Calculations on bis(ethylcyclopentadienyl)ruthenium adsorbed on a full inhibitor layer of aniline (bound by aniline + OH* → C6H6N* + H2O; 4.6 per nm²), less one molecule per cell, on hydroxylated monoclinic HfO2(-111), with 2.3 terminal OH and 2.3 bridging OH per nm² (1.31 nm² cell) with HSE06-D3(BJ)//r2SCAN+rVV10 (remark: not checked against measurements) yield an E_ads of the molecule (negative = bound) of -0.84 eV.